First-principles data

* Al6PAs2Sb3 (No. 6): GGA-PBEsol a 7.197 Å, b 4.159 Å, unit-cell parameter c 10.18 Å
* TaNb3AsP3 (Cm): r2SCAN meta-GGA a 11.99 Å, b 3.357 Å, unit-cell parameter c 6.754 Å
* Sn3CuO4 (No. 99): rev-vdW-DF2 a 3.847 Å, unit-cell parameter c 8.999 Å
* Sn2GeSe6 (No. 12): PBE+D3(BJ) a 13.54 Å, b 3.770 Å, unit-cell parameter c 8.842 Å
* Ta3CN2 (No. 155): GGA-PBE a 5.171 Å, unit-cell parameter c 8.658 Å
* ZnYNaN2 (No. 107), Zn-site Al, site fraction 1/5: GGA-PBE a 3.531 Å, unit-cell parameter c 12.43 Å, average bond length at the dopant site (2 nearest neighbors) 1.779 Å, atomic volume change ΔΩ/Ω0 0.138 %
* wurtzite BeO, Be-site Li, doped with 12.5% lithium and biaxially strained by +2.4% in the (0001) plane: GGA-PBE a 2.779 Å, unit-cell parameter c 4.457 Å, average bond length at the dopant site (4 nearest neighbors) 1.839 Å, atomic volume change ΔΩ/Ω0 2.035 %
* Hf3La2CN4 (No. 166), N-site O (site 2 of 2), x_O = 8.33%: GGA-PBEsol a 3.298 Å, unit-cell parameter c 43.16 Å, average bond length at the dopant site (3 nearest neighbors) 2.292 Å, atomic volume change ΔΩ/Ω0 -0.208 %
* ZrHfN (No. 31), N-site O, site fraction 1/8: r2SCAN meta-GGA a 3.257 Å, b 5.521 Å, unit-cell parameter c 5.237 Å, average bond length at the dopant site (6 nearest neighbors) 2.277 Å, atomic volume change ΔΩ/Ω0 -0.242 %
* ordered In0.5Al0.5P (No. 156): GGA-PBEsol a 4.009 Å, unit-cell parameter c 19.68 Å
* Cr2SbTe (P-6m2): GGA-PBEsol a 3.991 Å, unit-cell parameter c 5.774 Å, crystal density 7.367 g/cm^3, mean NN distance 2.715 Å, shortest interatomic distance 2.711 Å
* AlScO3 (No. 161), Al-site Cd, site fraction 1/8: DFT-LDA a 5.081 Å, unit-cell parameter c 13.32 Å, average bond length at the dopant site (6 nearest neighbors) 2.167 Å, atomic volume change ΔΩ/Ω0 4.513 %